rev-vdW-DF2 gives CNH(ads) → NH(ads) + C(ads) on mixed-terminated (Ni/Si) NiSi(111) (remark: this method missed its lab check) an ETS − EIS, with the adsorbed reactant as initial state of 1.42 eV.